compound, space group, case, experimental value, theory, electron effective mass [electron masses]
ZnO, R3m, -3% biaxial strain in the (10-10) plane, "unstrained ZnO (wurtzite, P63mc): electron mass 0.275 m_e (6 K, cyclotron resonance)", r2SCAN, 0.19